First-principles data

- MgHg3Te4 (P-43m), (110) surface: HSE06, as a correction to r2SCAN+rVV10 HSE06 ionization potential 5.53 eV, depth of the HSE06 conduction band minimum below the vacuum level 4.76 eV
- Zr3TaSe8 (R-3m), (0001) slab: r2SCAN+D4 WF 5.1 eV
- ScAl2CON (R-3m): r2SCAN computed band gap E_g 0.4 eV
- ThAl4C4 (P-3m1), (01-12) slab: r2SCAN surface energy per unit area 1.1 J/m^2
- MgRuO4 (I41md), (100) surface: r2SCAN surface energy per unit area 0.5 J/m^2
- zirconium(IV) molybdate (P-3m1): r2SCAN+rVV10 D_calc 4.07 g/cm³, decomposition energy (negative if stable) 33 meV per atom, energy of cohesion 6.24 eV/atom [experiment: ZrMo2O8 (phase not stated): density = 3.9 g/cm³]
- YPd2In2 (P21/m): r2SCAN D_calc 8.29 g/cm³, decomposition energy (negative if stable) 34 meV per atom, energy of cohesion 4.17 eV/atom, DOS at the Fermi level 0.35 per eV per atom
- Y2PdAl (P4/mmm), (110) slab: r2SCAN WF 3.4 eV
- Th2Ir4Ga3 (Cmce): r2SCAN atomic volume 18 A^3/atom
- Fe3CoGa (R-3m), (01-18) slab: r2SCAN surface energy per unit area 2.4 J/m^2
- Sr2ErTaO6 (P21/c): r2SCAN K_0 155 GPa
- Ca2CdSe3 (Cc): r2SCAN high-frequency dielectric constant ε_∞ (r2SCAN) 4.32
- β1-Mg3In: r2SCAN+rVV10 shear modulus G 21 GPa, Young's modulus E 55 GPa
- Zr6Pd7Al16 (Fm-3m), (111) slab: r2SCAN surface energy per unit area 1.7 J/m^2
- Pd5AuIn3 (P63/mcm): r2SCAN K_0 141 GPa
- Cr3Rh7 (C2/m): r2SCAN (remark: 63% if the elements aren't told apart) surface area fraction of the dominant form on the equilibrium crystal shape 35 %